Relaxed structures from a DFT study of N2H4 adsorbed on bare GaN(10-10)

They can include metastable forms and reference structures, such as a clean host or a free molecule. Learned potentials proposed many of the starting structures, and made any amorphous part.

A slab (Ga48H4N50), relaxed in r2SCAN+rVV10 with the first 48 atoms held:
102
Lattice="10.8451 0 0 -4.9375 9.0948 0 0 0 26" pbc="T T F"
N 8.517 0.959 5
N 0.464 2.475 5
N 3.256 3.991 5
N 6.048 5.507 5
N -2.005 7.022 5
N 0.787 8.538 5
Ga 1.319 0.9 5.248
Ga 4.111 2.416 5.248
Ga 6.903 3.932 5.249
Ga -1.15 5.448 5.248
Ga 1.642 6.963 5.248
Ga 4.434 8.479 5.248
Ga 6.825 0.746 5.797
Ga -1.228 2.262 5.797
Ga 1.564 3.777 5.797
Ga 4.356 5.293 5.797
Ga -3.697 6.809 5.797
Ga -0.904 8.325 5.797
N 3.105 0.939 5.881
N 5.897 2.455 5.882
N -2.155 3.97 5.882
N 0.637 5.486 5.881
N 3.429 7.002 5.881
N -4.624 8.518 5.881
N 7.118 0.207 7.729
N -0.935 1.723 7.729
N 1.857 3.238 7.729
N 4.649 4.754 7.729
N -3.404 6.27 7.729
N -0.612 7.786 7.729
Ga -0.011 0.02 7.779
Ga 2.781 1.536 7.779
Ga 5.574 3.052 7.779
Ga -2.48 4.567 7.779
Ga 0.313 6.083 7.779
Ga 3.105 7.599 7.779
N 1.699 0.199 8.649
Ga 8.215 1.515 8.622
N 4.491 1.715 8.649
Ga 0.163 3.03 8.622
N 7.283 3.232 8.65
Ga 2.955 4.546 8.622
N -0.769 4.747 8.649
Ga 5.747 6.062 8.622
N 2.023 6.262 8.649
Ga -2.306 7.577 8.622
N 4.815 7.778 8.649
Ga 0.486 9.093 8.622
Ga 1.396 0.756 10.516
N 8.528 0.959 10.478
Ga 4.176 2.277 10.493
N 0.474 2.481 10.493
Ga 6.983 3.802 10.494
N 3.251 3.987 10.464
Ga -1.071 5.305 10.516
N 6.053 5.509 10.464
Ga 1.717 6.815 10.509
N -2.015 7.017 10.493
Ga 4.518 8.335 10.509
N 0.781 8.529 10.478
Ga 6.819 0.757 11.33
Ga 4.331 5.34 11.329
N 3.098 0.969 11.415
Ga -1.238 2.294 11.35
N 5.895 2.458 11.359
Ga 1.567 3.819 11.379
N 8.668 3.993 11.415
N 0.621 5.512 11.414
Ga 7.112 6.83 11.379
N 3.407 7.042 11.392
Ga -0.926 8.351 11.35
N -4.637 8.545 11.414
N 4.661 4.732 13.113
N 7.126 0.192 13.24
Ga 5.583 3.034 13.202
Ga 2.786 1.516 13.336
N 9.918 1.701 13.257
N 1.891 3.235 13.284
Ga -2.466 4.552 13.336
N 7.425 6.239 13.284
Ga 3.128 7.556 13.335
N -0.598 7.767 13.257
Ga 0.359 6.053 13.351
Ga 5.897 9.059 13.351
Ga 5.341 0.156 13.867
Ga 8.128 1.669 13.867
Ga 0.095 3.182 13.871
Ga -2.397 7.717 13.871
Ga 2.963 4.679 14.018
Ga 5.631 6.127 14.018
N 1.697 0.205 14.145
N -0.773 4.752 14.145
N 4.503 1.757 14.159
N 7.242 3.244 14.159
N 2.036 6.264 14.159
N 4.806 7.768 14.159
H 4.332 3.105 15.498
H 6.204 4.121 15.5
N 4.159 4.113 15.748
N 5.453 4.816 15.749
H 3.752 4.172 16.676
H 5.622 5.191 16.676
